DFT results

Compound & Space group & Theory & Remark & Formation enthalpy [eV per atom] \\
\hline
NiPd & C2/m & PBEsol & doubtful: it includes the strain energy of another functional's geometry & 0.1 \\
Ni₆CoPt & P4/mmm & PBE & doubtful: it includes the strain energy of another functional's geometry & 0.0 \\
PtReSe4 & P2/m & rev-vdW-DF2 & - & -0.1 \\
La2ScAlO6 & Pm & PBEsol & - & -3.4 \\